Computed values

MgCd2Zn2O5 (C222_1, #20) by GGA-PBEsol → power reflection coefficient at 589 nm 13.80 %, refractive index at 589 nm 2.056, k (589 nm) 0.448, refractive index at 193 nm 2.000, k (193 nm) 0.621
PbZrO3 (Amm2) by HSE06 hybrid DFT → power reflection coefficient at 589 nm 14.92 %, refractive index at 589 nm 2.258, k (589 nm) 0.000, refractive index at 193 nm 3.077, k (193 nm) 0.995; vs experimental value: PbZrO3 (Pbam): refractive index 2.16 (at 589 nm, least principal value)
Pd2In3 (P-3m1, #164), +1.2% biaxial strain in the (0001) plane by r2SCAN meta-GGA → power reflection coefficient at 589 nm 57.51 %, refractive index at 589 nm 2.963, k (589 nm) 3.491, refractive index at 193 nm 1.214, k (193 nm) 1.830
Mo4NiGaC2 (P-6m2, #187) by mBEEF → power reflection coefficient at 589 nm 57.32 %, refractive index at 589 nm 3.752, k (589 nm) 3.548, refractive index at 193 nm 1.975, k (193 nm) 2.385
antiperovskite Co4N, at 12 GPa by vdW-DF2 → power reflection coefficient at 589 nm 56.44 %, refractive index at 589 nm 2.574, k (589 nm) 3.296, refractive index at 193 nm 1.006, k (193 nm) 2.144
NbPt (P2/m, #10), on the lattice of NbRh by r2SCAN meta-GGA → power reflection coefficient at 589 nm 59.33 %, refractive index at 589 nm 3.405, k (589 nm) 3.752, refractive index at 193 nm 1.683, k (193 nm) 2.439
rhombohedral graphite (C) by DFT-LDA → power reflection coefficient at 589 nm 28.27 %, refractive index at 589 nm 2.603, k (589 nm) 1.238, refractive index at 193 nm 0.916, k (193 nm) 0.464; vs experimental value: C (diamond, Fd-3m): refractive index 2.417 (white light)
Ti2InGe (P4/mmm, #123) by MS1 → power reflection coefficient at 589 nm 58.71 %, refractive index at 589 nm 2.881, k (589 nm) 3.585, refractive index at 193 nm 1.171, k (193 nm) 2.724